Calculated properties

We ran HSE06 with spin-orbit coupling on GaAl5Sb2As4 (space group No. 115) and found that its excess of the least direct gap over the band gap by HSE06 with spin-orbit coupling is 0.02 eV and its narrowing of HSE06's band gap by spin-orbit coupling is 0.20 eV.

We ran r2SCAN+rVV10 on SnTe (space group No. 198) and found that its formation energy is -0.25 eV/atom. Experimentally, SnTe (Fm-3m) has a formation enthalpy of -15.04 kcal/mol.

We ran r2SCAN on HoScSe (space group P4/nmm) and found that its density is 6.54 g/cm³, its energy above competing phases is 8 meV/atom and its states at Fermi level is 0.68 per eV per atom.

We ran r2SCAN+rVV10 on Sr4GeTe2 (space group No. 122) and found that its density is 4.73 g/cm³, its energy above competing phases is 39 meV/atom and its cohesive energy is 3.81 eV/atom.